Within r²SCAN-D4//ωB97X-D3(BJ), the gas-phase ion-pair formation e⁻ + MoCl2(OEt) → MoCl2⁻ + OEt⁺ (rearranged) + e⁻ (remark: not checked against measurements) is found to have a thermochemical threshold energy at 0 K of 7.89 eV. Within PBE0-D3(BJ)//ωB97X-D3(BJ), the gas-phase dissociative ionization e⁻ + GaCl3(CO) → GaCl2(CO) + Cl⁺ + 2 e⁻ (remark: not checked against measurements) is found to have a thermochemical threshold energy at 0 K of 17.18 eV. Within r²SCAN-D4//ωB97X-D3(BJ), dissociative ionization of gaseous Mo(PF3)4 by electron impact to give Mo(PF3)3 + PF3⁺ + 2 e⁻ (remark: not checked against measurements) is found to have a thermochemical threshold energy at 0 K of 12.59 eV. Within PBE0-D3(BJ)//ωB97X-D3(BJ), the reaction CuClBr(g) + e⁻ → CuCl(g) + Br⁻(g) (remark: not checked against measurements; the double hybrid and the other functionals disagree) is found to have a thermochemical threshold energy at 0 K of -0.93 eV. the gas-phase dissociative electron attachment e⁻ + disilazane → SiH3NHSiH2 + H⁻ was studied in PBE0-D3(BJ)//ωB97X-D3(BJ) (remark: not checked against measurements), where its thermochemical threshold energy at 0 K equals 3.07 eV. the gas-phase dissociative ionization e⁻ + PMe2(OSiMe3) → PMe2 + OSiMe3⁺ (rearranged) + 2 e⁻ was studied in ωB97M-V//ωB97X-D3(BJ) (remark: not checked against measurements), where its thermochemical threshold energy at 0 K equals 10.28 eV. Within ωB97M-V//ωB97X-D3(BJ), the reaction TiBr2(g) + e⁻ → TiBr(g) + Br⁻(g) (remark: not checked against measurements) is found to have a thermochemical threshold energy at 0 K of 1.06 eV. the formation of the SnF(NH2)2⁺/NH2⁻ ion pair in electron collisions with free SnF(NH2)3 molecules was studied in PBE0-D3(BJ)//ωB97X-D3(BJ) (remark: not checked against measurements), where its thermochemical threshold energy at 0 K equals 10.01 eV.